DFT results

We ran PBE on NbGeSb (No. 129) and found that its mass per unit volume is 8.20 g/cm3, its decomposition energy (negative if stable) is -24 meV per atom, its atomisation energy per atom is 4.80 eV per atom and its electronic DOS g(EF) is 0.30 per eV per atom.

We ran HSE06 on AsPS4 (Cc) and found that its calculated electronic band gap is 3.51 eV.

When Cl2O (No. 141) is calculated with HSE06, the calculated electronic band gap is 2.76 eV.

Experimentally, KVF3 (perovskite, Pm-3m) has a Néel temperature of 120 K. We ran r2SCAN+U fit to orders, Monte Carlo on KVF3 (No. 194) (transition: Néel) and found that its T_N (fit to magnetic configurations) is 113 K.

When LaNi2P4 (No. 139) is calculated with r²SCAN, the mass per unit volume is 5.42 g/cm3, the decomposition energy (negative if stable) is 45 meV per atom, the atomisation energy per atom is 4.65 eV per atom and the electronic DOS g(EF) is 0.24 per eV per atom.

We ran r2SCAN+rVV10 on Ag2Lu2MgTe5 (R3m) and found that its ΔHf is -0.96 eV per atom.

We ran r²SCAN on SiAs (No. 10) and found that its net spin moment is 0.00 μB/atom.

When LaYGeI2 (No. 160) is calculated with BEEF-vdW, the volume is 37.3 Å³/atom.

We ran r²SCAN on UBC (No. 62) and found that its volume is 12.2 Å³/atom.

When LiHS (No. 5) is calculated with HSE06, the calculated smallest valence-to-conduction band separation at the same k-point is 5.07 eV.

When CoBrCl (Cc) is calculated with a study of an altermagnet's splitting in HSE06 (with r2SCAN's k-mesh correction) (remark: from a coarse k-mesh), the mean altermagnetic spin-splitting energy calculated with the HSE06 hybrid functional is 0.052 eV.

We ran RPBE against the same mixture on Cu3Au-type ScPt3 (compare: mixture) and found that its energy above the competing-phase mixture (RPBE) is -122 meV per atom.

We ran r²SCAN on Sc2Ni2Si (Fdd2) and found that its net spin moment is 0.00 μB/atom.

We ran r2SCAN+rVV10 on Cs6AuSbTe (P212121) and found that its volume is 48.5 Å³/atom.

When Cs3Au3Sb2 (No. 166) is calculated with HSEsol, the calculated smallest valence-to-conduction band separation at the same k-point is 1.75 eV, the calculated fundamental gap including spin–orbit effects is 1.58 eV, the mass per unit volume is 7.11 g/cm3 and the decomposition energy (negative if stable) is -39 meV per atom.

When K2NiI6 (Fm-3m) is calculated with r2SCAN+rVV10, the mass per unit volume is 4.64 g/cm3, the decomposition energy (negative if stable) is 93 meV per atom, the atomisation energy per atom is 2.50 eV per atom and the electronic DOS g(EF) is 0.52 per eV per atom.

We ran r²SCAN on Na2AgBiO4 (No. 13) and found that its volume is 13.5 Å³/atom.

When Ra3Au2O4Br2 (I4/mmm) is calculated with rev-vdW-DF2, the volume is 21.9 Å³/atom.

We ran G₀W₀@r2SCAN, before the exciton on Ba2TaO3N (Cmcm) and found that its calculated G₀W₀ quasiparticle gap (excitonic effects neglected) is 2.26 eV.

We ran HSE06+D3 on BePtBr4 (C2/c) and found that its net spin moment is 0.00 μB/atom.

When GdReOs (No. 63) is calculated with r²SCAN, the B0 is 209 GPa.

We ran HSE06 on RbLiMnO2 (P-4m2) and found that its calculated electronic band gap is 1.46 eV.

As measured, Ca2MnO4 (K2NiF4 type, I4/mmm) has a density of 4.067 g/cm³ (powder, 298 K, from measured lattice constants, X-ray density). When Ca2MnO4 (No. 64) is calculated with r²SCAN, the mass per unit volume is 4.12 g/cm3, the decomposition energy (negative if stable) is -14 meV per atom and the atomisation energy per atom is 5.50 eV per atom.

We ran r2SCAN+U+rVV10 on KFeCl4 (No. 11) and found that its net spin moment is 0.00 μB/atom.

When ScCrO2(OH)2 (No. 43) is calculated with r²SCAN, the net spin moment is 0.00 μB/atom.

When Eu3SeF4 (No. 166) is calculated with PBE, the max. atomic moment is 6.73 μB, the magnetization is 1.54 T, the absolute spin polarisation at the Fermi level is 99 % and the energy by which FM order is favored over the best competing order is 1 meV per magnetic atom.

We ran r2SCAN+rVV10 on Ba3In2O5Cl2 (No. 139) and found that its calculated smallest valence-to-conduction band separation at the same k-point is 3.03 eV.

When RuSbAs (No. 31) is calculated with HSE06, the calculated smallest valence-to-conduction band separation at the same k-point is 1.18 eV.

We ran r2SCANh on CsRu(PO4)2 (P-3) and found that its calculated smallest valence-to-conduction band separation at the same k-point is 1.98 eV and its mass per unit volume is 3.80 g/cm3.

We ran HSE06 on Ce2CdN2Te2 (No. 137) and found that its calculated smallest valence-to-conduction band separation at the same k-point is 1.36 eV.

We ran r²SCAN on Rb4CoO2F3 (No. 129) and found that its max. atomic moment is 2.58 μB, its magnetization is 0.00 T and its energy by which FM order is favored over the best competing order is -131 meV per magnetic atom.

When L10 MnIr is calculated with r²SCAN, the max. atomic moment is 3.42 μB, the magnetization is 0.00 T, the absolute spin polarisation at the Fermi level is 0.0 % and the energy by which FM order is favored over the best competing order is -185 meV per magnetic atom.